DFT results

* CaAl$_{2}$GeO$_{6}$ (space group P2$_{1}$/c): r2SCAN modulus of elasticity in shear 77 GPa, Young's modulus 196 GPa
* CsBa5Ta4Nb2O18 (space group P4/mmm): r2SCAN modulus of elasticity in shear 107 GPa, Young's modulus 270 GPa